cubic calcia in I-43m by r2SCAN meta-GGA -> net magnetic moment μ 0.0 μB per atom
orthorhombic praseodymium scandium oxide by DFT (PBE) -> formation energy per atom -3.4 eV/atom
monoclinic BaGeBr4 in P2_1 by r2SCAN+rVV10 -> net magnetic moment μ 0.0 μB per atom
CaAl2Si2-type BaMg2As2 in P-3m1 by DFT (PBE) -> net magnetic moment μ 0.0 μB per atom
CoO(OH) in Pnma, no spin by r2SCAN+U -> shear modulus G 111 GPa, E 273 GPa
RbCuZnS2 in Cm, no spin by r2SCAN meta-GGA -> ρ 4.00 g/cm³, atomization energy per atom 3.26 eV/atom [measured: RbCuZnS2 (tetragonal, I4/mmm): density 4.34 g/cm³ (X-ray density)]
triclinic AuI2Br in P-1 by r2SCAN+rVV10 -> ρ 6.37 g/cm³, energy relative to competing phases 6 meV atom⁻¹, atomization energy per atom 2.10 eV/atom
cubic thallium(I) hexafluorosilicate by HSE06 hybrid DFT -> average volume per atom 18 Å³ per atom
cubic Ti2RuAl in Fm-3m by r2SCAN meta-GGA -> formation energy per atom -0.5 eV/atom
rhombohedral LiLa2AuO6 in R-3 by r2SCAN meta-GGA -> average volume per atom 12 Å³ per atom
AgHgSCl in P21/m by r2SCAN meta-GGA -> average volume per atom 27 Å³ per atom
hexagonal RbScO2 in P6_3/mmc by r2SCAN meta-GGA -> ρ 4.61 g/cm³, energy relative to competing phases -27 meV atom⁻¹, atomization energy per atom 5.55 eV/atom
tetragonal AcNbO4 in I4_1/amd by HSE06 hybrid DFT -> calculated E_g^dir 6.10 eV, ρ 6.03 g/cm³, energy relative to competing phases 39 meV atom⁻¹
orthorhombic LaHfN2F in Imma by HSE06 hybrid DFT -> net magnetic moment μ 0.0 μB per atom
KBaP5 in Imm2 by r2SCAN+rVV10 -> formation energy per atom -0.5 eV/atom
tetragonal rubidium tellurate in I-4 by r2SCAN meta-GGA -> ρ 3.36 g/cm³, energy relative to competing phases 104 meV atom⁻¹, atomization energy per atom 3.57 eV/atom
hexagonal PbYCl5 in P6_3/mmc by r2SCAN+rVV10 -> net magnetic moment μ 0.0 μB per atom
Ta2GeC in P63/mmc by DFT (PBE) -> ρ 12.93 g/cm³, energy relative to competing phases -13 meV atom⁻¹, atomization energy per atom 7.46 eV/atom, DOS at the Fermi level 0.33 per eV per atom
monoclinic CsYW2O8 in P2/c by HSE06 hybrid DFT -> calculated band gap 5.3 eV
monoclinic Be2I3Br in C2 by HSE06 hybrid DFT -> calculated E_g^dir 4.99 eV
rhombohedral AgMnF3 in R3 by r2SCAN meta-GGA -> average volume per atom 14 Å³ per atom
tetragonal MgRhGe in P4/nmm by r2SCAN meta-GGA -> net magnetic moment μ 0.0 μB per atom
α-ruthenium tetraphosphide, start: r²SCAN by GW (G₀W₀@r2SCAN) -> calculated band gap 1.3 eV [measured: band gap 0.38 eV (r, CdP4 type, powder, 300 to 500 K, thermal gap, twice the resistivity activation energy, resistivity vs temperature)]
Ga2CrS2Cl2 in Cm by r2SCAN meta-GGA -> net magnetic moment μ 0.0 μB per atom
RbMo3O8 in P-3m1 by HSE06 hybrid DFT -> calculated E_g^dir 2.03 eV
scheelite-type sodium lanthanum double tungstate in I-4, gap: HSE06, wavelength: 589, thickness: 500 by r2SCAN with independent particles and HSE06's gap, where absorption reaches 1 per μm (remark: by direct transitions alone, 0.11 eV above the indirect gap) -> threshold energy hν for an absorption coefficient of 1 per micron 5.82 eV
cubic Mg4Rh7P6 in Im-3m by r2SCAN meta-GGA -> calculated band gap 0.0 eV
CrSCl in Pmmn by DFT (PBE) -> highest magnetic moment on any atom 2.70 Bohr magnetons, μ_0M 0.49 T, energetic preference for ferromagnetism over the lowest-lying alternative ordering 0.0 meV per magnetic atom
hexagonal PaBeGa in P6_3/mmc by r2SCAN meta-GGA -> formation energy per atom -0.2 eV/atom
tetragonal Zr2N in P4_2/mnm by r2SCAN meta-GGA -> formation energy per atom -1.4 eV/atom
tetragonal KNaWO2F4 in P4/nmm by HSE06 hybrid DFT -> calculated band gap 4.1 eV
hexagonal LaAuBi in P6_3/mmc, no spin by DFT (PBE) -> average volume per atom 29 Å³ per atom